Computed values

Within DFT-r2SCAN, Sr2Zr2TeSe5 [Amm2] (remark: doubtful) is found to have a density of states N(E) averaged over approximately EF ± 0.2 eV of 0.108 states/eV per atom.
Within DFT (LDA), YZrS2 [R-3m] (at 12 GPa) is found to have a density of states N(E) averaged over approximately EF ± 0.2 eV of 0.422 states/eV per atom and an average Fermi velocity of 8.097 10⁵ m/s.
K2ZrWO6 [P4/mmm] (+3% shear strain between [110] and [001]) was studied in DFT-PBEsol, where its density of states N(E) averaged over approximately EF ± 0.2 eV equals 0.097 states/eV per atom, its energy relative to the unstrained structure equals 2.808 meV per atom and its shear stress equals 2.270 GPa.
Ag2In [Cm] (+2.4% biaxial strain in the (001) plane, other dimensions held) was studied in DFT-PBE, where its density of states N(E) averaged over approximately EF ± 0.2 eV equals 0.267 states/eV per atom, its energy relative to the unstrained structure equals 10.18 meV per atom and its average in-plane stress (tensile positive) equals 3.183 GPa.
Within DFT-PBEsol, Fe6PtNi [P4/mmm] (-2.25% biaxial strain in the (110) plane) is found to have a density of states N(E) averaged over approximately EF ± 0.2 eV of 1.028 states/eV per atom, a spin polarisation of the electronic states near the Fermi level of -55.74 %, a maximum atom-resolved spin moment of 2.662 μB, an energy relative to the unstrained structure of 8.264 meV per atom and an average in-plane stress (tensile positive) of -4.691 GPa.
Within DFT-r2SCAN, In4NAs3 [Pmm2] is found to have a density of states N(E) averaged over approximately EF ± 0.2 eV of 0.029 states/eV per atom.
Ti3PtAl4 [Pm] (on the lattice of Ti3PtSi4) was studied in DFT (LDA), where its density of states N(E) averaged over approximately EF ± 0.2 eV equals 0.558 states/eV per atom.
Within WC, WNbC2 [P4/mmm] (on the lattice of TaNbC2) is found to have a density of states N(E) averaged over approximately EF ± 0.2 eV of 0.425 states/eV per atom and an average Fermi velocity of 7.795 10⁵ m/s.
In2Al2AsSb3 [Imm2] (at 0.5 GPa) was studied in DFT-r2SCAN, where its density of states N(E) averaged over approximately EF ± 0.2 eV equals 0.443 states/eV per atom.
Within WC, SrCu2Ga [R-3m] (-1% uniaxial strain along [0001]) is found to have a density of states N(E) averaged over approximately EF ± 0.2 eV of 0.484 states/eV per atom and an average Fermi velocity of 6.237 10⁵ m/s.
Ni2GeSi [Pmc21] was studied in DFT-r2SCAN, where its density of states N(E) averaged over approximately EF ± 0.2 eV equals 0.280 states/eV per atom.
Within WC+SOC, a 2D sheet of TiSnSSe3 (+2% uniaxial strain along a shortest lattice vector) is found to have a density of states N(E) averaged over approximately EF ± 0.2 eV of 0.251 states/eV per atom.